DFT results

When an O atom (bonded to 1 In and 3 Zn; 3.99 Å from the defect) at interstitial H (charge -1; as a hydroxyl; nearest metals Zn at 2.4 Å, Ga at 2.4 Å, Ga at 2.8 Å, Ga at 3.4 Å and Ga at 3.6 Å) in InGaZnO4 quenched into the amorphous state at 270 K ps⁻¹ is calculated with LAK on r²SCAN geometries (remark: such values missed their lab check; a learned potential made the glass; metals trap two of the electrons, and in HSE06 such forms are almost never as stable as charge +1; includes a lasting rearrangement of the glass), the NQCC C_Q for ¹⁷O is -2.50 MHz.